rVV10 gives trigonal SnPbGe2Te6 (space group P312) (-0.5% (0001) biaxial strain) (remark: without LO-TO splitting) an ω_max(Γ) of 244 1/cm.